Simulation summary

compound & symmetry & system & functional & mean atomic volume [Å³/atom] \\
\hline
wurtzite SiGe & P63mc & - & GFN1-xTB (tight binding) & 23 \\
Pd2LaBaP2 & No. 164 & -2.4% (0001) biaxial strain & SG4 & 21 \\